{"compound": "a-Ga-Zn-O (cation ratio Ga:Zn = 1:1)", "system": "O atom (bonded to 2 Ga and 2 Zn; 3.03 Å from the defect) at an O vacancy holding one H (charge +1; as H on metal; the missing O was bonded to 1 Ga and 2 Zn; nearest metals Zn at 1.6 Å, Zn at 1.9 Å, Ga at 2.8 Å, Ga at 3.2 Å and Ga at 3.4 Å)", "method": "r²SCAN", "remark": "such values missed their lab check; a learned potential made the glass; includes a lasting rearrangement of the glass; the sign means little, as η is near 1", "¹⁷O quadrupolar coupling constant C_Q [MHz]": 3.03, "quadrupolar asymmetry": 0.93}
{"compound": "amorphous indium gallium zinc oxide with an atomic ratio of In:Ga:Zn = 1:3:6", "system": "O atom (bonded to 1 Ga and 3 Zn; 2.95 Å from the defect) at interstitial H (charge -1; as a hydroxyl; nearest metals Zn at 2.3 Å, Zn at 2.3 Å, Zn at 2.6 Å, Zn at 2.7 Å and In at 2.8 Å)", "method": "HSE06 on r2SCAN geometries", "remark": "such values missed their lab check; a learned potential made the glass; metals trap two of the electrons, and in HSE06 such forms are almost never as stable as charge +1", "¹⁷O quadrupolar coupling constant C_Q [MHz]": -1.70}
{"compound": "amorphous indium gallium zinc oxide with an atomic ratio of In:Ga:Zn = 1:1:2", "system": "O atom (bonded to 4 Zn; 2.87 Å from the defect) at an O vacancy holding two H (charge 0; as two H on metals; the missing O was bonded to 1 In, 1 Ga and 2 Zn; nearest metals In at 2.1 Å, Zn at 2.1 Å, Zn at 2.1 Å, Ga at 2.5 Å and Zn at 3.4 Å)", "method": "r²SCAN", "remark": "such values missed their lab check; a learned potential made the glass", "¹⁷O quadrupolar coupling constant C_Q [MHz]": 2.24, "quadrupolar asymmetry": 0.72}
{"compound": "amorphous indium gallium zinc oxide with an atomic ratio of In:Ga:Zn = 1:4:1", "system": "O atom (bonded to 1 In and 2 Ga; 3.84 Å from the defect) at an O vacancy (charge 0; the missing O was bonded to 1 In and 3 Ga; nearest metals Ga at 1.5 Å, Ga at 2.0 Å, Ga at 2.4 Å, In at 2.5 Å and Ga at 3.2 Å)", "method": "LAK on r2SCAN geometries", "remark": "such values missed their lab check; a learned potential made the glass", "¹⁷O quadrupolar coupling constant C_Q [MHz]": 3.80}
{"compound": "a-In-Zn-O (cation ratio In:Zn = 5:1)", "system": "O atom (bonded to 3 In and 1 Zn; 3.44 Å from the defect) at interstitial H (charge +1; as a hydroxyl; nearest metals In at 2.6 Å, In at 2.7 Å, In at 2.8 Å, In at 2.9 Å and In at 3.0 Å)", "method": "HSE06 on r2SCAN geometries", "remark": "such values missed their lab check; a learned potential made the glass", "¹⁷O quadrupolar coupling constant C_Q [MHz]": 3.08}
{"compound": "amorphous indium gallium zinc oxide with an atomic ratio of In:Ga:Zn = 10:1:1", "system": "O atom (bonded to 4 In; 3.35 Å from the defect) at interstitial H (charge -1; as H on metal; nearest metals In at 1.7 Å, Zn at 2.2 Å, Ga at 3.0 Å, In at 3.1 Å and In at 3.5 Å)", "method": "LAK on r2SCAN geometries", "remark": "such values missed their lab check; a learned potential made the glass; usually not the lowest form at this charge; includes a lasting rearrangement of the glass; the sign means little, as η is near 1", "¹⁷O quadrupolar coupling constant C_Q [MHz]": 1.25}
{"compound": "amorphous indium gallium zinc oxide with an atomic ratio of In:Ga:Zn = 3:2:1", "system": "O atom (bonded to 1 In and 2 Ga; 3.15 Å from the defect) at an O vacancy holding one H (charge -1; as H on metal; the missing O was bonded to 2 In, 1 Ga and 1 Zn; nearest metals Ga at 1.9 Å, Zn at 2.1 Å, In at 2.2 Å, In at 2.4 Å and In at 3.6 Å)", "method": "LAK on r2SCAN geometries", "remark": "such values missed their lab check; a learned potential made the glass; it may ionize in a larger cell; metals trap two of the electrons, and in HSE06 such forms are almost never as stable as charge +1; the sign means little, as η is near 1", "¹⁷O quadrupolar coupling constant C_Q [MHz]": 4.01}
{"compound": "glassy InGaZnO4", "system": "O atom (bonded to 2 In and 2 Zn; to 2 In and 1 Zn without the defect; 2.67 Å from the defect) at an O vacancy holding one H (charge -1; as H on metal; the missing O was bonded to 1 Ga and 3 Zn; nearest metals Zn at 1.6 Å, Zn at 1.8 Å, Ga at 1.9 Å, Zn at 2.0 Å and In at 3.4 Å)", "method": "r²SCAN", "remark": "such values missed their lab check; a learned potential made the glass; metals trap two of the electrons, and in HSE06 such forms are almost never as stable as charge +1", "¹⁷O quadrupolar coupling constant C_Q [MHz]": -3.42, "quadrupolar asymmetry": 0.18}